Relaxed structures from a DFT study of interstitial O near the interface of orthorhombic Hf0.5Zr0.5O2(100) on amorphous SiO2

They can include metastable forms and reference structures, such as a clean host or a free molecule. Learned potentials proposed many of the starting structures, and made any amorphous part.

A periodic cell (Hf25O175Si37Zr25, charge -2), relaxed in HSE06:
262
Lattice="11.3069 0 0 0.0483 11.343 0 0 0 25.8547" pbc="T T T"
O 6.524 1.22 0.079
O 2.927 5.995 0.135
O 9.748 7.99 0.135
O 11.301 10.131 0.091
O 4.993 7.632 0.249
O 0.435 6.809 0.32
O 7.295 8.816 0.321
O 9.524 2.213 0.361
O 4.929 4.175 0.383
O 2.525 10.912 0.412
Zr 2.396 1.789 0.993
Zr 9.122 4.159 0.955
Hf 1.131 5 0.989
Hf 3.664 9.318 1.103
Zr 6.958 10.835 1.072
Hf 10.234 0.474 1.268
Hf 5.974 2.82 1.307
Zr 4.665 5.836 1.327
Zr 0.057 8.542 1.334
Hf 8.257 7.404 1.482
O 4.247 1.645 1.805
O 10.945 3.872 1.945
O 6.613 6.168 1.879
O 1.966 8.477 1.921
O 8.727 10.517 2.052
O 5.457 10.083 2.375
O 0.934 1.074 2.453
O 2.032 3.372 2.47
O 7.69 3.373 2.499
O 3.147 5.577 2.632
O 8.897 5.636 2.649
O 6.559 1.044 2.687
O 4.226 7.893 2.689
O 9.948 7.909 2.661
O 11.049 10.212 2.726
O 9.769 1.585 3.04
O 5.275 4.106 3.01
O 0.727 6.257 2.962
O 3.082 10.73 3.038
O 7.545 8.437 3.174
Zr 4.674 0.506 3.55
Zr 0.241 2.788 3.552
Zr 2.468 7.338 3.638
Zr 7.074 5.131 3.664
Zr 9.279 9.663 3.808
Hf 1.273 10.893 3.942
Hf 7.974 1.82 4.016
Hf 3.438 4.058 4
Hf 10.326 6.285 4.05
Hf 5.699 8.603 3.967
O 3.55 1.963 4.475
O 5.821 6.523 4.527
O 1.286 8.793 4.527
O 10.371 4.227 4.57
O 8.13 11.119 4.616
O 0.526 1.258 5.035
O 5.104 10.357 5.038
O 7.321 3.563 5.097
O 2.795 5.802 5.124
O 9.622 8.048 5.151
O 6.208 1.31 5.33
O 1.707 3.529 5.251
O 8.488 5.817 5.268
O 3.967 8.087 5.289
O 10.748 10.361 5.307
O 4.699 4.25 5.737
O 6.992 8.838 5.748
O 2.49 11.078 5.729
O 9.213 2.029 5.763
O 0.24 6.521 5.753
Zr 2.344 1.777 6.255
Zr 9.14 4.078 6.296
Zr 4.606 6.338 6.271
Zr 0.119 8.62 6.28
Zr 6.88 10.906 6.291
Hf 10.398 0.627 6.606
Hf 8.154 7.427 6.616
Hf 3.685 9.687 6.605
Hf 5.884 2.886 6.658
Hf 1.401 5.113 6.656
O 6.447 6.243 7.149
O 4.158 1.752 7.209
O 10.973 3.994 7.209
O 1.959 8.575 7.165
O 8.701 10.855 7.228
O 0.846 1.146 7.603
O 7.649 3.444 7.748
O 3.169 5.665 7.71
O 9.926 7.971 7.693
O 5.424 10.25 7.677
O 11.068 10.222 7.844
O 8.803 5.699 7.874
O 4.3 7.993 7.893
O 6.547 1.171 7.997
O 2.018 3.398 7.967
O 9.798 1.774 8.446
O 5.271 3.973 8.443
O 0.79 6.279 8.365
O 7.554 8.576 8.377
O 3.095 10.843 8.388
Zr 0.203 2.894 8.948
Zr 6.964 5.235 8.916
Zr 2.525 7.44 8.877
Zr 9.257 9.749 8.89
Zr 4.761 0.652 8.957
Hf 1.247 10.839 9.144
Hf 10.242 6.438 9.191
Hf 3.45 4.057 9.348
Hf 5.727 8.726 9.293
Hf 7.956 1.948 9.354
O 5.729 6.63 9.715
O 1.25 8.786 9.68
O 10.351 4.374 9.855
O 3.571 1.985 10.02
O 8.339 11.301 10.015
O 0.677 1.229 10.114
O 2.764 5.844 10.275
O 9.634 8.176 10.268
O 5.201 10.491 10.26
O 7.33 3.728 10.435
O 8.442 5.996 10.419
O 10.747 10.398 10.373
O 3.92 8.225 10.579
O 6.228 1.479 10.652
O 1.635 3.56 10.653
O 0.044 6.58 11.032
O 7.041 8.984 10.981
O 4.69 4.328 11.071
O 2.303 10.866 11.138
O 9.187 2.24 11.159
Zr 2.201 1.572 11.516
Zr 9.074 4.303 11.496
Zr 4.489 6.426 11.455
Zr 0.155 8.691 11.45
Hf 9.991 0.434 11.663
Zr 6.766 10.992 11.689
Hf 8.26 7.585 11.841
Hf 1.26 5.283 11.857
Hf 5.932 3.071 12.11
O 6.415 6.406 12.175
O 1.836 8.275 12.324
Hf 3.375 9.523 12.313
O 10.886 4.019 12.538
O 0.284 1.509 12.612
O 8.476 11.157 12.622
O 3.025 5.846 12.846
O 9.914 8.216 12.903
O 10.989 10.364 12.946
O 3.474 1.024 12.993
O 8.806 5.833 13
O 5.179 10.424 13.095
O 6.094 1.297 13.153
O 7.472 3.838 13.25
O 4.646 7.763 13.203
O 1.907 3.298 13.298
Si 0.296 2.889 13.422
O 4.549 3.442 13.59
Si 6.136 7.268 13.583
O 7.322 8.308 13.559
Si 4.8 0.535 13.789
O 0.821 5.874 13.786
Si 10.355 9.323 14.021
Si 7.835 5.189 14.145
O 2.739 9.885 14.198
Si 2.294 6.152 14.33
Si 3.183 3.534 14.397
O 6.511 6.049 14.629
O 0.318 8.774 14.841
O 11.045 2.699 14.879
O 9.228 9.661 15.133
O 2.914 4.917 15.183
O 2.532 7.467 15.217
Si 1.892 8.963 15.191
O 4.768 0.686 15.422
O 2.877 2.383 15.504
O 8.719 5.032 15.489
O 0.381 0.341 16.015
Si 11.072 1.81 16.223
Si 4.12 1.846 16.38
O 5.081 3.16 16.523
O 9.509 7.415 16.464
O 9.524 1.61 16.64
Si 9.224 9.009 16.627
Si 9.414 5.825 16.725
O 1.8 9.586 16.71
O 10.811 5.079 17.07
Si 0.57 10.532 17.17
O 0.541 2.698 17.329
O 7.501 3.094 17.341
O 7.797 9.242 17.414
O 10.467 9.729 17.399
Si 6.039 3.622 17.735
O 3.715 1.421 17.899
Si 8.707 2.206 17.895
Si 11.079 3.875 18.135
O 6.086 5.211 18.069
O 8.624 5.613 18.099
O 0.829 0.024 18.527
O 9.734 3.156 18.716
O 8.106 0.991 18.75
Si 7.083 8.99 18.881
Si 7.304 5.869 18.952
O 5.545 2.84 19.052
O 7.286 7.44 19.215
O 5.477 9.147 19.203
Si 4.273 1.9 19.369
O 0.635 4.392 19.366
O 1.329 6.928 19.715
O 7.833 9.982 19.906
Si 8.475 0.091 20.04
O 0.587 9.38 20.024
Si 0.343 10.958 20.002
O 10.099 11.265 20.125
O 4.779 0.618 20.182
O 3.286 2.692 20.393
O 7.396 5.141 20.369
Si 1.142 5.48 20.416
O 3.117 8.765 20.447
Si 1.579 8.27 20.59
Si 4.724 8.857 20.64
O 2.585 5.093 20.975
O 1.026 0.386 21.19
O 5.027 4.418 21.239
O 8 0.858 21.34
O 5.253 7.513 21.367
Si 3.535 3.913 21.473
Si 6.554 4.654 21.656
O 0.154 5.617 21.69
O 5.099 10.001 21.721
Si 4.739 0.232 21.766
O 7.218 3.281 22.099
O 1.06 8.016 22.101
O 3.296 0.477 22.378
Si 7.286 1.727 22.481
Si 1.72 0.625 22.623
O 5.794 1.103 22.61
O 6.53 5.787 22.808
Si 0.466 6.703 22.87
Si 5.514 7.047 22.908
O 3.325 3.646 23.055
O 1.366 2.099 23.183
O 4.133 6.707 23.641
O 10.436 6.855 23.745
O 1.32 10.861 23.717
O 8.176 1.65 23.785
O 1.668 6.283 23.834
O 6.249 8.203 23.781
Si 2.467 2.826 24.178
Si 2.884 6.973 24.683
O 3.272 1.709 24.986
O 2.753 8.495 25.183
Si 10.232 6.486 25.336
Si 5.946 8.648 25.293
Si 1.202 11.016 25.317
Si 8.099 1.725 25.399
O 1.844 3.56 25.53
O 10.724 4.857 25.564
O 5.273 10.085 25.601
O 8.618 0.144 25.776
O 0.586 1.117 25.792
O 7.524 3.325 25.758
O 8.663 5.944 25.835

A periodic cell (Hf25O174Si37Zr25), relaxed in r2SCAN:
261
Lattice="11.3069 0 0 0.0483 11.343 0 0 0 25.8547" pbc="T T T"
O 0.539 0.647 0.005
O 3.007 5.977 0.03
O 6.566 1.23 0.058
O 5.164 7.591 0.239
O 9.628 2.239 0.337
O 4.985 4.162 0.292
O 0.534 6.724 0.306
O 9.826 7.922 0.254
O 7.4 8.876 0.274
Hf 1.244 4.91 0.889
Zr 9.169 4.194 0.952
Hf 3.874 9.073 1.061
Zr 6.942 10.861 1.069
Zr 2.387 1.619 1.236
Hf 6.029 2.852 1.271
Zr 4.673 5.767 1.316
Hf 10.145 0.565 1.452
Hf 8.253 7.404 1.471
Zr 0.152 8.335 1.504
O 4.302 1.777 1.782
O 6.634 6.139 1.849
O 2.112 8.679 1.943
O 11.015 4.023 1.982
O 8.657 10.672 2.147
O 5.335 10.105 2.344
O 0.692 1.184 2.424
O 2.053 3.294 2.503
O 7.663 3.408 2.51
O 2.964 5.571 2.517
O 4.304 7.781 2.636
O 11.038 10.223 2.604
O 2.887 11.207 2.64
O 6.52 1.071 2.692
O 8.913 5.667 2.65
O 9.839 7.977 2.726
O 5.215 4.218 2.95
O 0.654 6.63 2.95
O 9.684 1.717 3.086
O 7.48 8.515 3.106
Zr 4.66 0.592 3.539
Zr 0.199 2.902 3.625
Zr 7.071 5.184 3.667
Zr 2.481 7.393 3.662
Zr 9.232 9.711 3.835
Hf 1.208 10.962 3.905
Hf 3.416 4.109 3.982
Hf 5.703 8.635 3.991
Hf 7.895 1.885 4.067
Hf 10.269 6.38 4.095
O 3.56 2.045 4.462
O 5.813 6.573 4.527
O 1.309 8.916 4.486
O 10.355 4.329 4.587
O 8.087 11.181 4.638
O 0.504 1.3 5.01
O 5.059 10.404 4.983
O 7.271 3.621 5.112
O 2.78 5.843 5.077
O 1.67 3.584 5.239
O 3.932 8.139 5.249
O 9.581 8.11 5.189
O 6.151 1.365 5.328
O 8.458 5.881 5.274
O 10.727 10.428 5.253
O 2.522 11.131 5.588
O 4.666 4.29 5.723
O 0.255 6.598 5.736
O 6.96 8.874 5.726
O 9.188 2.09 5.762
Zr 2.327 1.828 6.258
Zr 9.101 4.139 6.341
Zr 4.591 6.383 6.287
Zr 0.1 8.687 6.294
Zr 6.847 10.964 6.316
Hf 10.358 0.682 6.62
Hf 3.653 9.739 6.595
Hf 5.842 2.944 6.681
Hf 1.373 5.163 6.671
Hf 8.121 7.476 6.656
O 6.427 6.266 7.147
O 1.946 8.623 7.133
O 4.134 1.781 7.197
O 10.954 4.041 7.199
O 8.683 10.885 7.209
O 0.829 1.174 7.579
O 3.141 5.704 7.692
O 9.918 8.004 7.699
O 5.387 10.28 7.665
O 7.621 3.477 7.76
O 11.047 10.268 7.824
O 8.781 5.741 7.883
O 4.285 8.027 7.863
O 6.53 1.201 7.991
O 1.999 3.434 7.962
O 3.051 10.887 8.339
O 9.77 1.799 8.432
O 5.229 3.996 8.447
O 0.765 6.307 8.362
O 7.517 8.611 8.366
Zr 2.517 7.472 8.891
Zr 9.232 9.786 8.91
Zr 4.744 0.69 8.976
Zr 0.183 2.936 8.969
Zr 6.94 5.264 8.955
Hf 1.222 10.877 9.148
Hf 10.225 6.474 9.211
Hf 5.692 8.751 9.307
Hf 7.933 1.976 9.377
Hf 3.418 4.08 9.38
O 1.212 8.815 9.646
O 5.69 6.657 9.709
O 10.313 4.403 9.844
O 3.53 2.01 10.015
O 8.289 11.324 9.998
O 0.644 1.261 10.116
O 2.733 5.871 10.279
O 9.606 8.207 10.269
O 5.146 10.511 10.267
O 7.3 3.747 10.447
O 8.414 6.026 10.43
O 10.72 10.437 10.368
O 3.893 8.252 10.562
O 6.19 1.502 10.659
O 1.607 3.591 10.666
O 11.322 6.597 11.038
O 7.009 8.995 10.971
O 4.662 4.338 11.086
O 2.258 10.873 11.127
O 9.171 2.254 11.159
Zr 2.177 1.593 11.545
Zr 9.047 4.329 11.522
Zr 4.456 6.448 11.483
Zr 0.15 8.72 11.456
Hf 9.991 0.459 11.684
Zr 6.746 11.004 11.706
Hf 1.236 5.317 11.886
Hf 8.24 7.608 11.861
Hf 5.903 3.084 12.152
O 6.392 6.417 12.183
O 1.844 8.261 12.297
Hf 3.361 9.554 12.317
O 10.877 4.042 12.533
O 0.261 1.528 12.634
O 8.473 11.157 12.621
O 3.012 5.844 12.876
O 9.905 8.226 12.893
O 10.995 10.374 12.946
O 3.467 0.999 12.992
O 8.788 5.855 13.022
O 5.178 10.41 13.107
O 6.077 1.299 13.179
O 4.624 7.783 13.216
O 1.898 3.296 13.319
O 7.458 3.849 13.26
Si 0.277 2.917 13.441
O 4.529 3.442 13.62
Si 6.118 7.281 13.6
O 7.3 8.333 13.559
Si 4.788 0.515 13.815
O 0.801 5.888 13.815
Si 10.347 9.328 14.019
Si 7.828 5.192 14.175
O 2.709 9.894 14.183
Si 3.164 3.523 14.44
Si 2.28 6.151 14.368
O 6.508 6.066 14.649
O 0.307 8.762 14.831
O 11.011 2.754 14.893
O 9.199 9.656 15.105
O 2.889 4.909 15.221
O 2.534 7.478 15.231
Si 1.879 8.968 15.194
O 4.73 0.631 15.445
O 2.869 2.36 15.537
O 8.724 4.987 15.501
O 0.349 0.352 15.922
Si 11.08 1.832 16.22
Si 4.101 1.792 16.421
O 9.478 7.39 16.441
O 5.108 3.07 16.554
Si 9.187 8.987 16.594
O 9.547 1.624 16.677
Si 9.423 5.799 16.732
O 1.773 9.618 16.698
O 10.84 5.09 17.092
Si 0.506 10.549 17.092
O 0.588 2.711 17.311
O 7.76 9.231 17.369
O 10.428 9.717 17.359
O 7.518 3.023 17.469
Si 6.039 3.551 17.782
O 3.692 1.371 17.947
Si 8.778 2.184 17.979
O 6.067 5.153 18.041
O 8.625 5.56 18.097
Si 11.145 3.882 18.152
O 0.678 0.098 18.427
O 8.272 0.929 18.84
O 9.814 3.157 18.768
Si 7.283 5.821 18.915
Si 7.1 8.953 18.851
O 5.509 2.806 19.115
O 7.258 7.393 19.149
O 5.512 9.169 19.219
Si 4.263 1.829 19.425
O 0.732 4.398 19.372
O 1.59 6.855 19.818
O 0.797 9.376 19.86
O 7.924 9.873 19.887
Si 0.396 10.927 19.916
Si 8.606 11.315 20.105
O 4.787 0.54 20.228
O 7.352 5.087 20.333
O 10.175 11.103 20.328
O 3.298 2.576 20.512
Si 1.211 5.428 20.498
Si 1.692 8.273 20.595
O 3.222 8.794 20.588
Si 4.835 8.847 20.679
O 1.201 0.461 20.961
O 2.499 4.885 21.278
O 5.386 7.469 21.333
O 7.975 0.686 21.4
O 5.011 4.351 21.357
Si 3.56 3.752 21.638
Si 6.576 4.575 21.643
O 0.116 5.702 21.664
Si 4.791 0.166 21.815
O 5.255 9.959 21.788
O 7.276 3.196 22.024
O 1.008 8.12 22.064
O 3.324 0.311 22.461
Si 1.749 0.588 22.45
Si 7.31 1.661 22.479
O 5.79 1.1 22.671
O 6.625 5.708 22.804
Si 0.456 6.788 22.834
Si 5.632 6.984 22.865
O 1.388 1.972 23.205
O 3.478 3.333 23.222
O 1.073 10.775 23.374
O 4.226 6.671 23.58
O 6.374 8.144 23.744
O 8.234 1.631 23.774
O 1.705 6.371 23.759
O 10.462 6.922 23.769
Si 2.511 2.54 24.277
Si 2.967 6.969 24.582
Si 0.755 10.747 24.911
O 2.969 8.498 25.132
O 3.064 1.288 25.158
Si 6.071 8.638 25.226
Si 10.294 6.465 25.332
Si 8.179 1.729 25.38
O 10.767 4.816 25.497
O 1.902 3.374 25.574
O 0.42 9.434 25.615
O 5.315 10.046 25.558
O 7.596 3.319 25.747
O 8.678 0.145 25.796
O 8.697 5.938 25.808
